Simulation summary

We ran ωB97M-V//r2SCAN+rVV10 on the reaction Zr(acac)2* + F* + Sn(acac)2(g) → Zr(acac)3* + SnF(acac)(g) at a top Zr atom (originally bonded to 6 F; already out on the surface, 6.4 Å from its lattice site) on fluorinated m-ZrO₂(1̄11) with 18.0 F/nm² (rebuilt surface structure, A_cell = 1.33 nm²) (remark: not checked against measurements; crowded by its periodic images; the surface has many rebuilt forms, and lower ones may exist; the surface is metastable, as it has a lower form) and found that its ligand uptake energy (negative = exothermic) is -0.32 eV.

We ran RPBE//r2SCAN+rVV10 on the reaction Si(SCH3)* + CH3SH(g) → Si(SCH3)2* + H* (on O) at a top Si atom (originally bonded to 4 O) on amorphous SiO₂ bearing 1.4 free OH groups per nm² (1.45 nm² surface cell) (remark: not checked against measurements; a state may be metastable; another Si also takes a fifth neighbour, which the equation doesn't show; one patch of a glass that a learned potential made; the site is in a strained three-membered ring; the surface is metastable, as it has a lower form) and found that its ligand uptake energy (negative = exothermic) is 0.09 eV.

We ran HSE06-D3(BJ)//r2SCAN+rVV10 on the reaction Ga* + F* + C2H6(g) → Ga(C2H5)* + HF(g) at the added Ga atom (originally bonded to 6 F) on GaF₃(011̄2) + 1 GaF₃ unit (2.01 nm² surface cell) (remark: not checked against measurements) and found that its ligand uptake energy (negative = exothermic) is 0.42 eV.

We ran RPBE//r2SCAN+rVV10 on the reaction La* + Cl* + CH3SH(g) → La(SCH3)* + HCl(g) at a top La atom (originally bonded to 8 Cl) on LaCl3(10-10) (1.96 nm² cell) (remark: not checked against measurements) and found that its ligand uptake energy (negative = exothermic) is 0.64 eV.

We ran rev-vdW-DF2//r2SCAN+rVV10 on the reaction Sn(N2H4)* + N2H4(g) → Sn(N2H4)2* at a top Sn atom (originally bonded to 6 F) on SnF₄(001) facet (1.65 nm² surface cell) (remark: not checked against measurements) and found that its ligand uptake energy (negative = exothermic) is -1.25 eV.

We ran ωB97M-V//r2SCAN+rVV10 on the reaction Y(OCH3)* + F* + CH3OH(g) → Y(OCH3)2* + HF(g) at a top Y atom (originally bonded to 8 F) on YF3(010) (1.66 nm² cell) (remark: not checked against measurements) and found that its ligand uptake energy (negative = exothermic) is 0.49 eV.

When the reaction Cd* + F* + SiH4(g) → CdH* + SiH3F(g) at a top Cd atom (originally bonded to 7 F) on CdF₂(111) facet (1.50 nm² surface cell) is calculated with rev-vdW-DF2//r2SCAN+rVV10 (remark: not checked against measurements; a state may be metastable), the ligand uptake energy (negative = exothermic) is 0.14 eV.

We ran r2SCAN+rVV10 on the reaction Zr(NH2)3* + F* + NH3(g) → Zr(NH2)4* + HF(g) at the added Zr atom (originally bonded to 6 F) on (100) surface of β-ZrF₄ with one ZrF₄ unit added (1.54 nm² surface cell) (remark: not checked against measurements; a state may be metastable) and found that its ligand uptake energy (negative = exothermic) is 0.97 eV.

We ran RPBE//r2SCAN+rVV10 on the reaction In* + F* + Hdmae(g) → In(dmae)* + HF(g) (dmae = 2-dimethylaminoethoxide) at a top In atom (originally bonded to 3 O and 3 F) on fluorine-terminated bixbyite-type In₂O₃(111) with a F surface density of 3.4 nm⁻² (1.78 nm² surface cell) (remark: not checked against measurements) and found that its ligand uptake energy (negative = exothermic) is 0.44 eV.

We ran HSE06-D3(BJ)//r2SCAN+rVV10 on the reaction Mg* + F* + H2O(g) → Mg(OH)* + HF(g) at a top Mg atom (originally bonded to 5 F) on MgF₂(110) facet (1.58 nm² surface cell) (remark: not checked against measurements) and found that its ligand uptake energy (negative = exothermic) is 0.53 eV.

We ran HSE06-D3(BJ)//r2SCAN+rVV10 on the reaction Ti* + NH3(g) → Ti(NH3)* at a top Ti atom (originally bonded to 4 O and 2 F) on fluorinated anatase TiO₂ (101) slab with 10.3 F atoms per square nanometre (1.16 nm² surface cell) (remark: not checked against measurements) and found that its ligand uptake energy (negative = exothermic) is -0.65 eV.

We ran r2SCAN+rVV10 on the reaction Al(OiPr)2* + F* + iPrOH(g) → Al(OiPr)3* + HF(g) at the added Al atom (originally bonded to 5 F) on α-AlF₃ (011̄2) surface with one additional AlF₃ unit on it (1.92 nm² surface cell) (remark: not checked against measurements) and found that its ligand uptake energy (negative = exothermic) is 0.29 eV.

When the reaction Zr(NMe2)3* + F* + HNMe2(g) → Zr(NMe2)4* + HF(g) at a top Zr atom (originally bonded to 6 F) on β-ZrF4(-111) (1.80 nm² cell) is calculated with HSE06-D3(BJ)//r2SCAN+rVV10 (remark: not checked against measurements; a state may be metastable), the ligand uptake energy (negative = exothermic) is 1.13 eV.

We ran RPBE//r2SCAN+rVV10 on the reaction Sc(tfac)2* + F* + Htfac(g) → Sc(tfac)3* + HF(g) (tfac = trifluoroacetylacetonate) at a top Sc atom (originally bonded to 5 F) on ScF3(100) at its fivefold site (1.62 nm² cell) (remark: not checked against measurements; a state may be metastable; crowded by its periodic images; includes a rearrangement of the surface) and found that its ligand uptake energy (negative = exothermic) is 2.08 eV.

We ran HSE06-D3(BJ)//r2SCAN+rVV10 on the reaction Cu* + Cl* + HNMe2(g) → Cu(NMe2)* + HCl(g) at a top Cu atom (originally bonded to 4 Cl) on CuCl₂(001) facet (1.67 nm² surface cell) (remark: not checked against measurements; a lower magnetic state may exist) and found that its ligand uptake energy (negative = exothermic) is 1.01 eV.

We ran ωB97M-V//r2SCAN+rVV10 on the reaction Ni* + F* + HCOOH(g) → Ni(HCOO)* + HF(g) at a top Ni atom (originally bonded to 5 F) on NiF₂(110) facet (1.20 nm² surface cell) (remark: not checked against measurements) and found that its ligand uptake energy (negative = exothermic) is -0.81 eV.